Simulation summary

Compound & Symmetry & Theory & Result \\
\hline
K$_3$Mn$_2$Br$_2$Cl$_5$ & I4/mmm & r2SCAN+U+rVV10 & distance between the nearest manganese and chlorine atoms 2.50 Å; distance between the nearest manganese and bromine atoms 2.64 Å; distance between the nearest potassium and bromine atoms 3.25 Å; distance between the nearest potassium and chlorine atoms 3.32 Å \\
LaPt$_2$As$_2$ & I4/mmm & DFT (r2SCAN) & distance between the nearest platinum and arsenic atoms 2.52 Å; distance between the nearest lanthanum and arsenic atoms 3.32 Å \\
Nb$_2$IrGa & Pmmm & DFT (r2SCAN) & smallest niobium–niobium separation d$_{min}$ 2.71 Å; distance between the nearest iridium and gallium atoms 2.76 Å \\
MoNi$_2$Zn & P4/mmm & DFT (r2SCAN) & distance between the nearest nickel and zinc atoms 2.50 Å; distance between the nearest molybdenum and nickel atoms 2.63 Å \\
La$_8$Cu$_2$Al & C2/m & DFT (r2SCAN) & distance between the nearest lanthanum and copper atoms 2.82 Å; distance between the nearest lanthanum and aluminum atoms 3.26 Å \\
ordered PdSn$_{0.5}$Ge$_{0.5}$ & P2$_1$/c & DFT (r2SCAN) & distance between the nearest palladium and germanium atoms 2.51 Å; distance between the nearest palladium and tin atoms 2.67 Å \\
C$_{14}$H$_{14}$MnN$_{10}$ & P2$_1$/c & r2SCAN+rVV10 & distance between the nearest carbon and hydrogen atoms 1.08 Å; smallest nitrogen–nitrogen separation d$_{min}$ 1.17 Å; distance between the nearest carbon and nitrogen atoms 1.30 Å; smallest carbon–carbon separation d$_{min}$ 1.38 Å; distance between the nearest manganese and nitrogen atoms 2.14 Å \\
La$_3$Pd & Cmcm & DFT (r2SCAN) & distance between the nearest lanthanum and palladium atoms 2.99 Å \\
CmI$_2$Cl & C2/m & r2SCAN+rVV10 & shortest Cm–Cl bond length 2.71 Å; shortest Cm–I bond length 3.08 Å \\
Sr6Ca5Mg & Immm & DFT (r2SCAN) & distance between the nearest strontium and magnesium atoms 3.70 Å; distance between the nearest strontium and calcium atoms 3.93 Å; smallest calcium–calcium separation d$_{min}$ 4.04 Å \\
IrPd2Al2 & Cmmm & DFT (r2SCAN) & distance between the nearest palladium and aluminum atoms 2.54 Å; distance between the nearest iridium and aluminum atoms 2.59 Å \\
MnHAsO$_4$·H$_2$O & P2$_1$ & r2SCAN+U+rVV10 & distance between the nearest hydrogen and oxygen atoms 0.98 Å; distance between the nearest arsenic and oxygen atoms 1.67 Å; distance between the nearest manganese and oxygen atoms 2.10 Å \\
MnFe$_{15}$ & Pm$\bar{3}$m & DFT (r2SCAN) & smallest iron–iron separation d$_{min}$ 2.45 Å; distance between the nearest manganese and iron atoms 2.51 Å \\
CsRuSe2 & C2/c & r2SCAN+rVV10 & distance between the nearest ruthenium and selenium atoms 2.39 Å; distance between the nearest cesium and selenium atoms 3.62 Å \\
MgZrZn & I4mm & DFT (r2SCAN) & distance between the nearest magnesium and zinc atoms 2.83 Å; distance between the nearest zirconium and zinc atoms 2.87 Å \\
NbTe$_3$ & P2$_1$/m & r2SCAN+rVV10 & distance between the nearest niobium and tellurium atoms 2.85 Å \\